First-principles data

Calculations on YbOCl in R-3m with r²SCAN+rVV10 yield a first moment of the normalized ytterbium partial phonon density of states of 137 cm-1, a first moment of the normalized oxygen partial phonon density of states of 436 cm-1 and a first moment of the normalized chlorine partial phonon density of states of 192 cm-1. Calculations on Li2NiO3 in C2/m with r²SCAN+U yield a first moment of the normalized lithium partial phonon density of states of 389 cm-1, a first moment of the normalized nickel partial phonon density of states of 371 cm-1 and a first moment of the normalized oxygen partial phonon density of states of 477 cm-1.